Calculated properties

At the rev-vdW-DF2 level, TaHCp2(NH) adsorbed on N-terminated ε-TaN(10-11) shows a nearest-neighbour C_ads–N_surf distance of 1.48 Å and a nearest-neighbour H_ads–Ta_surf distance of 2.05 Å.